Computed values

At the HSE06 hybrid DFT level, a (010) slab of monoclinic Cu2InAlO4 in C2/m, No. 12 (7.7 Å thick film) shows a calculated E_gap of 1.29 eV.
At the HSE06@PBE level, a freestanding sheet of monoclinic Li2TeO3 in C2/c, No. 15 (2-layer-thick film) shows a calculated E_gap of 4.63 eV.